Calculated properties

PBEsol on r2SCAN geometries run on rhodium aluminide (RhAl) (Pm-3m), Ni diffusing by the vacancy mechanism, at an Al lattice site with a paired Al vacancy, rich limits bounded by the pure elements or by spontaneously forming vacancies, no competing compounds included (remark: the same calculation in r2SCAN missed its lab check; diffusion in real samples may be far faster) finished: diffusion activation energy at the equilibrium vacancy concentration under Rh-rich conditions = 3.10 eV, diffusion activation energy at the equilibrium vacancy concentration under Al-rich conditions = 5.03 eV
optB86b-vdW on r2SCAN geometries run on divanadium nitride (V2N) (P-31m), Be diffusing by the vacancy mechanism, at a V lattice site with a paired V vacancy, rich limits bounded by the pure elements or by spontaneously forming vacancies, no competing compounds included (remark: the same calculation in r2SCAN missed its lab check; a structure wasn't relaxed in its final electronic state; diffusion in real samples may be far faster) finished: diffusion activation energy at the equilibrium vacancy concentration under V-rich conditions = 4.96 eV, diffusion activation energy at the equilibrium vacancy concentration under N-rich conditions = 3.31 eV
RPBE on r2SCAN geometries run on IrO2 (P42/mnm), Co migration by the vacancy mechanism, on Ir's site, paired with a vacancy of Ir, rich limits set by the pure elements or spontaneous vacancies, ignoring other compounds (remark: the same calculation in r2SCAN missed its lab check; a lower path may be missing; diffusion in real samples may be far faster) finished: diffusion activation energy at the equilibrium vacancy concentration under Ir-rich conditions = 5.89 eV, diffusion activation energy at the equilibrium vacancy concentration under O-rich conditions = 4.06 eV
optB86b-vdW on r2SCAN geometries run on Ti2N (P42/mnm), La migration by the vacancy mechanism, on Ti's site, paired with a vacancy of Ti, rich limits set by the pure elements or spontaneous vacancies, ignoring other compounds (remark: the same calculation in r2SCAN missed its lab check; diffusion in real samples may be far faster) finished: diffusion activation energy at the equilibrium vacancy concentration under Ti-rich conditions = 5.49 eV, diffusion activation energy at the equilibrium vacancy concentration under N-rich conditions = 3.31 eV